Simulation summary

RuCo₄Ni₂ intermetallic in No. 8 ((010)-plane biaxial strain: -0.8%) was studied in GGA-PBEsol, where its d_max from Ru to its first coordination shell equals 2.517 Å and its strain perpendicular to the (010) plane equals 0.548 %.